DFT results

formula  symmetry  method  volume per atom [Å^3/atom]
rhombohedral Mg2Cd5Te7  R3m, rhombohedral  PET-MAD-S 1.6 (machine-learned potential)  35